First-principles data

NiAu5In4 in P-1, #2, silver substitutional on indium (next to 4 Au and 2 Ni), 1 in 12 | r²SCAN (remark: doubtful) | ΔE_sub: 0.91 eV
MgCdZnSe3 in Cm, #8, neutral zinc vacancy defect, 36-atom cell, from the pure elements | SevenNet-l3i5 (machine-learned potential) | formation energy E_f: 2.97 eV
Pt2Fe2NiSi2 in Cm | PBEsol | bulk modulus: 210 GPa
HfIrIn (10-10) surface in P-62m, #189, 22.1 Å film | vdW-DF3-opt1 (remark: doubtful: it includes the strain energy of another functional's geometry) | surface formation energy: 2.00 J/m²
YInSnBr6 (11-20) surface in P312, #149, 3.7 Å film | LDA | electron affinity (EA): 3.70 eV
ordered In0.25Al0.75N in Pm, #6, neutral nitrogen vacancy defect (site 6 of 8), 32-atom cell | r²SCAN | average outward breathing displacement of the defect's nearest neighbours: -0.028 Å | largest displacement of a host atom: 0.290 Å
Sc3Zr2N4 (10-11) surface in R-3m, #166, 5.5 Å film | LDA (remark: doubtful: it includes the strain energy of another functional's geometry) | surface formation energy: 2.86 J/m²
La3Rh9B2Sb in P-3m1, #164 | r²SCAN | unit-cell edge length a: 5.882 Å | cell parameter along the c axis: 8.784 Å
V3Pd4 in Cmmm, #65, zinc substitutional on palladium (15-fold site), 1 in 16 | HSE06 (remark: doubtful: it includes the strain energy of another functional's geometry) | ΔE_sub: -0.53 eV
4Hb-TaSe2 in P63/mmc, #194, lutetium substitutional on tantalum (site 2 of 2), 1 in 12 | HSE03 | density of states N(E) averaged over approximately E_F ± 0.4 eV: 0.455 states/eV per atom
LaPdNiSb2 (100) surface in P4/nmm, #129, 6.8 Å film | HSE06 | work function: 4.06 eV
Sc6IrAg5 in C2/m, #12 | PBEsol | density of states N(E) averaged over approximately E_F ± 0.4 eV: 0.820 states/eV per atom